Simulation summary

[optB88-vdW//rev-vdW-DF2] CHCHCHC(ads) → CCHCHC(ads) + H(ads) on the Mo(110) surface (remark: the same calculation in rev-vdW-DF2 missed its lab check): activation barrier relative to the adsorbed reactant = 0.70 eV
[r2SCAN+rVV10//rev-vdW-DF2] the reaction CH3NH2* → CH3* + NH2* on Ru(10-11) (remark: the same calculation in rev-vdW-DF2 missed its lab check): activation barrier relative to the adsorbed reactant = 1.71 eV, transition-state energy referenced to the vapour-phase reactant = 0.14 eV